Calculated properties

compound & system & functional & remark & result \\
\hline
underdense amorphous InGaZnO4 of density 5.53 g/cm³ & O atom (bonded to 2 In and 1 Zn at 1.90 to 2.07 Å), non-defective cell, melt-quench realization 8 & LAK on r²SCAN geometries & such values missed their lab check; a learned potential made the glass & ¹⁷O quadrupole coupling constant (C_Q) 4.82 MHz \\
In2O3 (amorphous) & O atom (bonded to 5 In; to 4 In without the defect; 3.39 Å from the defect) at an O vacancy (charge +2; the missing O was bonded to 4 In; nearest metals In at 1.9 Å, In at 2.3 Å, In at 2.6 Å, In at 2.8 Å and In at 3.0 Å) & r2SCAN & such values missed their lab check; a learned potential made the glass & ¹⁷O quadrupole coupling constant (C_Q) -1.62 MHz; EFG tensor asymmetry 0.65 \\